DFT results

Task: estimate the r2SCAN meta-GGA result for Na3AuO2 (P42/mnm, #136).
Answer: electron density-of-states effective mass 1.5 mₑ, 300 K effective density of conduction-band states N_C 4.6e+19 cm^-3, ΔE to next CB 0.37 eV, hole effective mass m_h* 5.4 mₑ, hole DOS effective mass 4.9 mₑ and valence band effective density of states N_v at 300 K 2.7e+20 cm^-3

Q: What does r2SCAN+rVV10 give for BeIn2Se4 (I-42m, #121)?
A: The calculated direct gap E_g^dir is 1.54 eV.

Q: What does r2SCAN meta-GGA give for V6MoCr3 (P21/m, #11)?
A: The calculated energy gap is 0.00 eV.

Q: What does r2SCAN+U give for FrCr(SeO4)2 (R-3)?
A: The mean atoms-in-molecules (AIM) basin volume for Fr is 42.4 Å3, the mean atoms-in-molecules (AIM) basin volume for Cr is 7.7 Å3, the mean atoms-in-molecules (AIM) basin volume for Se is 8.3 Å3 and the mean atoms-in-molecules (AIM) basin volume for O is 16.0 Å3.

Q: What does r2SCAN meta-GGA give for Pu3Zn22 (I41/amd, #141)?
A: The d_NN(Zn–Zn) is 2.52 Å and the shortest Pu–Zn bond length is 3.04 Å.

Q: What does r2SCAN+rVV10 give for C12H16N4NiO4S (C2/c, #15)?
A: The average spin moment per Ni atom including induced moments is 2 μ_B.

Task: estimate the r2SCAN meta-GGA result for NbVSb4 (Cm, #8).
Answer: elastic stiffness constant C11 216 GPa, elastic stiffness constant C12 45.7 GPa, elastic stiffness constant C13 27.7 GPa, elastic stiffness constant C22 138 GPa, elastic stiffness constant C23 51.1 GPa and elastic stiffness constant C33 174 GPa

Q: What does r2SCAN meta-GGA give for YAu8Al4 (I4/mmm)?
A: The Fermi-level DOS projected onto Y 4d orbitals (per eV per Y atom) is 0.85, the Fermi-level DOS projected onto Au 5d orbitals (per eV per Au atom) is 0.11 and the Fermi-level DOS projected onto Al 3p orbitals (per eV per Al atom) is 0.36.

Q: What does r2SCAN meta-GGA give for PrNiIn4 (Cmcm, #63)?
A: The formation energy is -0.47 eV/atom.

Q: What does r2SCAN meta-GGA give for ScRu4ZnGa2 (P4/mmm, #123)?
A: The net magnetization is 0.24 μ_B/atom.

Q: What does r2SCAN meta-GGA give for Y4SiN3 (P63/mmc)?
A: The absorptive part of the interband relative permittivity at 0.5 eV is 25, the absorptive part of the interband relative permittivity at 0.75 eV is 22, the absorptive part of the interband relative permittivity at 1 eV is 24, the absorptive part of the interband relative permittivity at 1.25 eV is 20, the absorptive part of the interband relative permittivity at 1.5 eV is 13 and the absorptive part of the interband relative permittivity at 2 eV is 6.5.

Task: estimate the r2SCAN meta-GGA result for Ti2VW (F-43m, #216).
Answer: unscreened Drude plasma energy 5.80 eV, lowest volume plasmon energy E_p 10.19 eV, localised surface plasmon Q factor (−ε_1/ε_2) for 633 nm light 0.05, absorptance averaged over the solar spectrum in the opaque limit 40 %, visible transmittance T_vis at a film thickness of 10 nm 24 % and average interband ε₂ between 800 and 2500 nm 28

Task: estimate the r2SCAN meta-GGA result for TlY(BO3)2 (R-3, #148).
Answer: distance to the convex hull 13 meV atom⁻¹, E_coh per atom 6.09 eV/atom, crystallographic density D_x 5.82 g cm⁻³ and formation energy with SOC -2.516 eV/atom

Q: What does r2SCAN meta-GGA give for Mg2Ni4Si3 (Cmce, #64)?
A: The energy width ΔE of the hyperbolic window is 0.00 eV and the average interband ε₂ between 800 and 2500 nm is 45.

Q: What does r2SCAN meta-GGA give for Gd2OsIrP2O2 (P-4m2)?
A: The net magnetization is 0.00 μ_B/atom.

Task: estimate the r2SCAN meta-GGA result for YZnAl (C2/m).
Answer: magnetisation μ_0M 0.056 T and P(E_F) 21 %